DFT results

When Rb3Mn2Br2Cl5 (I4/mmm) is calculated with r2SCAN+U+rVV10, the mean electron mass is 1.60 electron masses.
When ordered YGe0.75Si0.25 (Pmm2) is calculated with DFT-r2SCAN, the mean Bader basin volume (Y) is 16.9 Å³, the mean Bader basin volume (Ge) is 28.1 Å³ and the mean Bader basin volume (Si) is 27.6 Å³.
We ran r2SCAN+U on CeHf2MoO8 (Cmmm) and found that its energy above hull is 114 meV/atom and its density is 7.63 g/cm³.
When Sc3PdAl3Sn2 (P-62m) is calculated with DFT-r2SCAN, the states at Fermi level with spin-orbit coupling is 0.45 per eV per atom.